Simulation summary

* rhombohedral La2InFeO6 [R-3]: optB86b-vdW (remark: not the ground state) magnetization M 0.5 μB/atom
* rhombohedral MgGeS3 [R-3]: HISS computed minimum direct band gap 2.421 eV
* V6Pd2CuAu [Amm2]: SevenNet-0 (machine-learned potential) bulk modulus K 208 GPa
* monoclinic SnF3 [C2/m]: HSE06+D3 lowest zone-centre optic mode frequency (negative when imaginary) 53.45 cm^-1
* rhombohedral CdSiO3 [R-3]: DFT-r2SCAN lowest zone-centre optic mode frequency (negative when imaginary) 124.0 cm^-1, lattice thermal conductivity at 300 K, averaged over x, y and z 9.998 W m⁻¹ K⁻¹, in-plane (⊥ c) lattice thermal conductivity at 300 K 10.72 W m⁻¹ K⁻¹, c-axis component of the lattice thermal conductivity tensor at 300 K 8.551 W m⁻¹ K⁻¹, average lattice thermal conductivity of the isotopically pure crystal at 300 K 10.16 W m⁻¹ K⁻¹
* Mg3RhCd2 [P4/mmm]: DFT-PBEsol V/N 18 Å³/atom
* tetragonal MoCuZn2 [P4/mmm]: DFT-r2SCAN ρ_calc 8.936 g/cc, nearest-neighbor distance averaged over all atoms 2.604 Å, lattice constant a 2.632 Å, lattice parameter c 7.784 Å, ⟨d⟩ from the Mo site to its 12 NNs 2.741 Å
* triclinic K2SnSe3 [P-1], -1% biaxial strain in the (001) plane: DFT-r2SCAN static dielectric constant κ 8
* tetragonal Ti3Zn [I4/mmm]: DFT-r2SCAN V/N 16 Å³/atom
* tetragonal Al4C2SSe [I-4]: DFT-PBEsol V/N 16 Å³/atom
* RbKAlF5 [Pmmm]: DFT-PBEsol Hill-averaged shear modulus G_H 15.70 GPa, Young's modulus E in the Hill approximation 39.72 GPa, Poisson's ratio (Voigt–Reuss–Hill average) 0.265, v_L (polycrystal) 4.043 km/s, polycrystalline transverse sound velocity 2.287 km/s
* Ni2CuGa [I4/mmm]: PET-OMat-S (machine-learned potential) lowest zone-centre optic mode frequency (negative when imaginary) 180.7 cm^-1